Calculated properties

formula & case & method & remark & oxygen-17 quadrupolar coupling C_Q [MHz] \\
\hline
InGaZnO₄ in the amorphous state & O atom (bonded to 1 In, 2 Ga and 1 Zn; 3.82 Å from the defect) at interstitial H (charge -1; as H on metal; nearest metals Zn at 1.7 Å, Ga at 1.9 Å, In at 3.0 Å, In at 3.3 Å and Zn at 3.4 Å) & HSE06 on r²SCAN geometries & such values missed their lab check; a learned potential made the glass; usually not the lowest form at this charge & -2.50 \\